DFT results

Crystal  System  Functional  Remark  E_ads (negative for stable adsorption) [eV]
pyridine adsorbed on bare amorphous InGaZnO4  undissociated, 0.86 molecules/nm²  rev-vdW-DF2//r2SCAN+rVV10  not checked against measurements; one small patch, and a learned potential made the glass  -1.70